Simulation summary

When MgFe2Cu6Ge4 (P6/mmm, No. 191) is calculated with r2SCAN meta-GGA (remark: the magnetic order is undecided), the net magnetization is 0.47 μB per atom. When MgC2 (C2/c) is calculated with r2SCAN meta-GGA, the net magnetization is 0.00 μB per atom.